First-principles data

gaseous BMe2Cl, name: chlorodimethylborane by ωB97M-V without VV10//ωB97X-D3(BJ) (remark: not checked against measurements) -> α_iso (static, electronic) 8.11 Å³